DFT results

## hexagonal NbO2F (niobium dioxyfluoride) in P-6m2
r2SCAN meta-GGA results
cell volume per atom: 16 A^3/atom

## N3Br in Pmc21
vdW-DF2 results
cell volume per atom: 25 A^3/atom

## trigonal Ag2Br6Pt in P312
r2SCAN+rVV10 results
cell volume per atom: 27 A^3/atom

## trigonal Bi3I7Te in P3m1
HSE06+D3 results
cell volume per atom: 39 A^3/atom